First-principles data

r2SCAN-D4//ωB97X-D3(BJ) run on gas-phase dissociative electron attachment e⁻ + TiCp2Me2 → TiCp2Me + CH3⁻ (remark: not checked against measurements) finished: thermodynamic energy threshold E_thr at 0 K = 1.81 eV